Computed values

crystal & space group & system & method & remark & result \\
\hline
gas-phase dissociative electron attachment e⁻ + HfCpCl3 → HfCpCl2 + Cl⁻ & - & - & B2GP-PLYP-D3(BJ)//ωB97X-D3(BJ) & not checked against measurements & thermochemical threshold energy at 0 K 1.59 eV \\
In$_{7}$Pt$_{3}$ & Im$\bar{3}$m & r2SCAN structure & r²SCAN+SOC + Boltzmann transport with a constant mean free path & the same calculation in r2SCAN missed its lab check; the mean Hall coefficient's sign depends on the scattering that is assumed & ordinary weak-field Hall coefficient at 295 K (negative if electron-like) 2.31 ×10⁻¹⁰ m³/C \\
copper & Fm$\bar{3}$m & Ir diffusing by the vacancy mechanism, on Cu's site, paired with a vacancy of Cu & DFT-r2SCAN & - & Bader charge of Ir (in the lowest state) -0.68 e; magnetic moment of Ir (in the lowest state) 0.0 μB; relaxation volume (in the lowest state) 0.3 Å³; shortest Ir-Cu distance (in the lowest state) 2.55 Å \\
incoming Cl atom adsorbed on Rh(111) with 11.9 Zn per nm² already on the surface & - & 1.01 nm² cell & RPBE//rev-vdW-DF2 & the same calculation in rev-vdW-DF2 missed its lab check on clean surfaces; the surface itself rearranges; the layer rearranges into a higher form than its reference, and a lower one may exist & adsorption energy (negative if bound) -3.19 eV; change in adsorption energy from the clean surface (positive if weaker) -0.24 eV \\
amorphous InGaZnO4 (cooled at 270 K/ps) & - & In atom (bonded to 5 O; 3.77 Å from the defect) at an O vacancy (charge +2; the missing O was bonded to 2 In and 1 Ga; nearest metals In at 2.6 Å, In at 2.6 Å, Zn at 2.8 Å, In at 2.9 Å and Ga at 3.1 Å) & HSE06 on r²SCAN geometries & such values missed their lab check, which had only other elements; a learned potential made the glass & quadrupole coupling C_Q of ¹¹⁵In 111 MHz \\
a-WO$_{3}$ with 4.1 OH/nm² (W native oxide model) & - & reaction O-H* + HfCp(NMe2)3 → O-Hf(C5H5)(NMe2)2* + HNMe2 (HfCp(NMe2)3 = (cyclopentadienyl)tris(dimethylamido)hafnium), 1.46 nm² cell, gas at 10 Pa & transition-state theory on HSE06-D3(BJ)//r²SCAN+rVV10 & r2SCAN+rVV10 missed its lab check on sticking probabilities; an upper limit; no saddle was found; one patch of a glass that a learned potential made & log10 of the reaction probability per collision (250 °C) 0.0 \\
clean Ru(0001) vs. methylated amorphous SiO$_{2}$ as a proxy for SiOCH, with Si-CH$_{3}$ and OH densities of 2.8 and 1.4 nm⁻² & - & initial uptake of tricarbonyl(trimethylenemethane)ruthenium after the inhibitor 1,3-dimethylimidazol-2-ylidene (100 Pa; a full layer wherever it stays), precursor at 10 Pa & transition-state theory on r²SCAN+rVV10 (no better than guessing on published processes) & this method missed its lab check on sticking probabilities; first steps on ideal surfaces, not a film's selectivity; one patch of a glass that a learned potential made; the limits are for a further step that takes 1 s or no time; the slab may have a lower form; this approach missed its lab check on selectivity; uptake on Ru(0001) may be too low; uptake on SiOCH may be too low & lower limit of log10 of the uptake rate on Ru(0001) over that on SiOCH (250 °C) -29.5; lower limit of log10 of the uptake rate on Ru(0001) over that on SiOCH (350 °C) -24.9; upper limit of log10 of the uptake rate on Ru(0001) over that on SiOCH (250 °C) -28.1; upper limit of log10 of the uptake rate on Ru(0001) over that on SiOCH (350 °C) -21.6 \\
aqueous [NbO(NH2OH)(OH)3(H2O)] & - & distorted octahedral, singlet, ligand bound by 1 O on N, protonated at amine N; ligand, in any protonation state: hydroxylamine & ωB97M-V/SMD//B3LYP-D4 with no outer waters & - & HOMO energy -10.550 eV; LUMO energy (may be a diffuse state) 0.660 eV; continuum solvation energy -225.2 kJ/mol; dipole moment 17.60 D \\
3C-silicon carbide & F$\bar{4}$3m & Bi incorporated on the Si sublattice (BiSi) & DFT-HSE06 & a further charge may be stable; this method missed its lab check & highest stable charge 1 e; lowest stable charge 0.00 e \\
methylated amorphous SiO2 (a model of SiOCH), with 2.8 Si-CH3 and 1.4 OH per nm² & - & reaction O-[C4H12NSi]* + Hf(NMe2)4 → O-Hf(NMe2)3* + [C4H12NSi]NMe2 (Hf(NMe2)4 = tetrakis(dimethylamido)hafnium) at a full inhibitor layer of bis(dimethylamino)dimethylsilane (bound by SiMe2(NMe2)2 + H* → SiC4H12N* + C2H7N; 0.7 per nm²), 1.45 nm² cell, gas at 10 Pa & transition-state theory on rev-vdW-DF2//r²SCAN+rVV10 & not checked against measurements; one patch of a glass that a learned potential made; the slab may have a lower form; with estimated vibrations & log10 of the rate constant of the reaction from the adsorbed state in s⁻¹ (250 °C) -11.0 \\
oxygen-vacancy–hydrogen complex near the interface of an amorphous HfO$_{2}$ film on amorphous SiO$_{2}$ & - & 0.3 Å into the amorphous HfO2 from interface 1 & DFT-r2SCAN & one site in one model; a lower structure may be missing; not checked against measurements & passivation reaction energy (negative if exothermic) exchanging atoms with H2 molecules (Fermi level at mid-gap of amorphous HfO2) -0.86 eV \\
reaction Ti(CH3CH(CH3)O)3(NH)* → Ti(CH3CH(CH3)OH)(CH3CH(CH3)O)2N* on N/Ti-terminated TiN(100) & - & - & harmonic transition-state theory on rev-vdW-DF2 & this method missed its lab check on barriers; no saddle, and the path may rise further & log10 of the forward rate constant in s⁻¹ (200 °C) -4.8; log10 of the forward rate constant in s⁻¹ (300 °C) -1.9; log10 of the forward rate constant in s⁻¹ (400 °C) 0.2; log10 of the backward rate constant in s⁻¹ (300 °C) 11.4 \\
polar orthorhombic (Pca21) HfO2 & - & (001) film at +2% biaxial strain, uniform polarization reversal through the tetragonal structure & r²SCAN+rVV10 & the tetragonal structure is no minimum here, so the path may pass by others & mean travel of the anions relative to the cations 0.530 Å; effective charge of an anion over its travel -1.86 e \\
Si(OEt)4 adsorbed on β-Si3N4(0001) with 6.0 F and 6.0 NH per nm² & - & coverage 0.67 per nm², intact & r²SCAN+rVV10 & not checked against measurements & adsorption energy (negative if bound) -0.85 eV \\
amorphous In-Ga-Zn-O (In:Ga:Zn = 4:1:1) & - & In atom (bonded to 5 O; 3.59 Å from the defect) at an O vacancy holding two H (charge +2; as one H on metal and a hydroxyl; the missing O was bonded to 4 In; nearest metals In at 2.1 Å, In at 2.2 Å, In at 2.3 Å, In at 2.7 Å and In at 3.6 Å) & DFT-r2SCAN & not checked against measurements; a learned potential made the glass; includes a lasting rearrangement of the glass; without the cell's charged background, about 0.2 eV higher per unit of positive charge; with the core hole its sign may differ & initial-state In 1s binding-energy shift (relative to its element's mean in the defect-free film) 0.66 eV; initial-state In 1s binding-energy shift (relative to the same atom without the defect) 0.13 eV \\
Si(111), with one H on each top Si atom & - & etch step (*Si)Si(OH)3 + H2O2(g) → *Si(OH) + Si(OH)4(g) (H2O2 breaking the last Si-Si back bond; once the site has reacted with 2 H2O), 1.15 nm² cell & RPBE//r²SCAN+rVV10 & not checked against measurements; may include the relief of strain in an etched pit & reaction energy (from the separated reactants to the separated products) -5.26 eV \\
Ir interstitial in a-Ru$_{50}$Zr$_{50}$ & - & relaxed from the largest voids, mean over sites & PBEsol on r²SCAN geometries & the same calculation in r2SCAN missed its lab check; a learned potential made the glass; single hops understate the barrier to diffusion & barrier of the easiest single hop 1.22 eV \\
polar Pca2₁ phase of HfO$_{2}$ with 12.5 cat.% Al and 12.5 cat.% Ta & - & stress-free, one quasi-random Hf24Al4Ta4O64 cell, uniform polarization reversal with oxygen crossing the cation planes, through Pbcm & DFT (LDA) & the same calculation in r2SCAN+rVV10 missed its lab check; real films switch at far lower fields & intrinsic coercive field from the path's steepest slope (forward) 16.1 MV/cm; intrinsic coercive field from the path's steepest slope (backward) 15.6 MV/cm \\
gas-phase reaction BHCl2 → BCl + HCl & - & - & rev-vdW-DF2//PBE0-D3(BJ) & the same calculation in ωB97M-V missed its lab check on main-group barriers; the saddle lies below the separated products & activation enthalpy at 298 K (one step) 322.8 kJ/mol \\
gaseous ScH2(OH)⁻ & - & doublet, anion of: dihydrido(hydroxo)scandium & ωB97X-D3(BJ) & - & Sc-H distance (center to ligand) 1.923 Å; Sc-O distance 1.928 Å; H-Sc-H angle 114 degrees; H-Sc-O angle 114 degrees \\
free-standing (100)-cut membrane of rutile-structured TiO$_{2}$ (P42/mnm) comprising 6 cationic layers & - & 2×2 cell, with 3 NH3 taken up on each face per 54 Å² cell & PBEsol on r²SCAN+rVV10 geometries & not checked against measurements; these methods wrongly put other TiO2 phases below rutile & energy relative to the bulk rutile (P42/mnm) phase and free NH3 at 0 K -15.7 meV per cation \\
zinc-blende GaAs & F-43m & Si on Ga's site next to a vacancy of As, net spin 0 μB at charge +2 and 1 μB at charge +1, in a metastable form at charge +2 & DFT-HSE06 & one charge is never the lowest (negative U); the pair isn't bound at some charges; one vibration describes it poorly; such values missed their lab check & Huang Rhys factor (charge +2, from the geometry of charge +1) 86; effective phonon energy (charge +2, along the +2/+1 configuration coordinate) 11 meV; Huang Rhys factor (charge +1, from the geometry of charge +2) 32; effective phonon energy (charge +1, along the +2/+1 configuration coordinate) 11 meV; emission width at 0 K (electron capture at charge +2) 0.09 eV \\
C2H6 adsorbed on a free monolayer of MoS2 & - & coverage 0.72 per nm², intact & HSE06-D3//r²SCAN+rVV10 & not checked against measurements & adsorption energy (negative if bound) -0.28 eV \\
Mo(CO)6* on CO-precovered Mo(110), 4.6 CO nm⁻² & - & in-plane cell area 1.75 nm² & rev-vdW-DF2 & - & net Bader charge on the adsorbate -2.83 e; work function change on adsorption 0.05 eV; highest harmonic wavenumber of the adsorbate 2044 cm-1 \\